Calculated properties

formula	space group	theory	result
rhombohedral KNbO3	#160	r²SCAN	lowest eigenvalue of the piezoelectric strain tensor d_3jk (field along polar axis 3) 5.3 pC/N; max. thickness-shear k² 89.8 %
KNa5(PO4)2	#4	r²SCAN	lowest eigenvalue of the piezoelectric strain tensor d_3jk (field along polar axis 3) -12.3 pC/N; max. thickness-shear k² 15.0 %; maximum effective transverse piezoelectric coefficient e31,f 0.63 C/m2; maximum energy harvesting figure of merit e31,f²/ε 8.4 GPa
NaBa4Sc2B8O18Cl3	#102	r²SCAN	lowest eigenvalue of the piezoelectric strain tensor d_3jk (field along polar axis 3) -3.2 pC/N; max. thickness-shear k² 4.5 %; maximum effective transverse piezoelectric coefficient e31,f 0.39 C/m2; maximum energy harvesting figure of merit e31,f²/ε 1.8 GPa